{"formula": "β-Si3N4(0001) with 6.0 NH2 and 6.0 NH per nm²", "case": "reaction N-H* + Si(nPr)(OMe)3 → N-Si(nPr)(OMe)2* + MeOH (first ligand exchange), 1.50 nm² cell", "xc": "r²SCAN+rVV10", "d(Si-N) of the new bond, product [Å]": 1.70}